DFT results

Q: What does rev-vdW-DF2 give for CH3CH* → CH3C* + H* on Mo(110) (remark: this method missed its lab check)?
A: The activation barrier relative to the adsorbed reactant is 0.19 eV.

Task: estimate the RPBE//rev-vdW-DF2 result for cyclo[CH(CH2CH3)CH2CH2CH2CH2]* + * → cyclo[C(CH2CH3)CH2CH2CH2CH2]* + H* over Ru(10-15) (remark: the reactant is unbound in this method, so this means little).
Answer: activation barrier relative to the adsorbed reactant 0.62 eV